First-principles data

| Formula | Space group | Case | Functional | Remark | Result |
|---|---|---|---|---|---|
| As4 Cd3 Hg1 Sb4 | No. 160 | +4.5% biaxial strain in the (0001) plane, other dimensions held | r2SCAN-L | - | electronic density of states near the Fermi level (within about 0.4 eV) 0.290 states/eV per atom; mean in-plane stress (negative in compression) 2.465 GPa |
| Al9 Co2 Sr1 | No. 191 | - | PBEsol | - | electronic density of states near the Fermi level (within about 0.4 eV) 0.220 states/eV per atom; Hill-averaged shear modulus GH 62.28 GPa; VRH-averaged elastic modulus E 151.4 GPa; C11 165.8 GPa; C12 58.65 GPa; C13 47.44 GPa |
| Y2ZrN3 | C2/m | - | PBEsol | - | electronic density of states near the Fermi level (within about 0.4 eV) 0.188 states/eV per atom |
| Au1 Ge1 Sb1 | No. 198 | - | r2SCAN+rVV10 | doubtful | electronic density of states near the Fermi level (within about 0.4 eV) 0.338 states/eV per atom |
| Rh2IrCu3 | Amm2 | - | r²SCAN | - | electronic density of states near the Fermi level (within about 0.4 eV) 1.055 states/eV per atom; ω_max(Γ) of the simulation cell 254.3 cm-1 |
| tungsten pentafluoride (WF5) | No. 15 | +1.2% biaxial strain in the (001) plane | rVV10 | - | electronic density of states near the Fermi level (within about 0.4 eV) 0.589 states/eV per atom; energy difference ΔE with respect to the unstrained lattice 0.398 meV atom⁻¹; mean in-plane stress (negative in compression) 0.384 GPa |
| S7 Se3 Sn3 V2 | No. 156 | - | rVV10 | - | electronic density of states near the Fermi level (within about 0.4 eV) 0.399 states/eV per atom; spin polarization P close to the Fermi level 75.00 %; maximum local spin moment 1.208 μB |
| B3 C4 Ga1 K4 | No. 44 | - | HSE06 | - | electronic density of states near the Fermi level (within about 0.4 eV) 0.107 states/eV per atom; mixing energy relative to KBC and KGaC in the P63/mmc structure 147.6 meV atom⁻¹ |
| niobium monoselenide (NbSe) | No. 187 | - | MS-PBEl | - | electronic density of states near the Fermi level (within about 0.4 eV) 0.663 states/eV per atom |
| Ga2 Y1 Zn2 | No. 69 | - | PBEsol | - | electronic density of states near the Fermi level (within about 0.4 eV) 0.254 states/eV per atom |
| Ca1 Mo2 O5 | No. 11 | - | TM | - | electronic density of states near the Fermi level (within about 0.4 eV) 0.422 states/eV per atom |
| Re1 V3 | No. 65 | - | optB88-vdW | - | electronic density of states near the Fermi level (within about 0.4 eV) 0.876 states/eV per atom |
| La4AsPBr4 | C2/m | - | rVV10 | - | electronic density of states near the Fermi level (within about 0.4 eV) 0.365 states/eV per atom; Hill-averaged shear modulus GH 15.06 GPa; VRH-averaged elastic modulus E 38.83 GPa; ω_max(Γ) of the simulation cell 256.3 cm-1; mixing energy relative to La2PBr2 and La2AsBr2 in the P-3m1 structure 1.157 meV atom⁻¹; Poisson's ratio (Voigt–Reuss–Hill average) 0.289 |
| Hf1 N1 Ta1 | No. 129 | - | PBEsol | - | electronic density of states near the Fermi level (within about 0.4 eV) 0.451 states/eV per atom; ω_max(Γ) of the simulation cell 594.6 cm-1 |
| Eu6 S1 Te5 | No. 12 | - | r²SCAN | - | electronic density of states near the Fermi level (within about 0.4 eV) 2.700 states/eV per atom; spin polarization P close to the Fermi level 98.21 %; maximum local spin moment 6.545 μB |
| Ca1 Hf1 Sb2 | No. 8 | - | HSE06 | - | electronic density of states near the Fermi level (within about 0.4 eV) 0.193 states/eV per atom |